DFT-r2SCAN gives tetragonal Ag2InAlSe4 (I-4) a shear modulus of elasticity of 15 GPa and a Young's modulus of 42 GPa.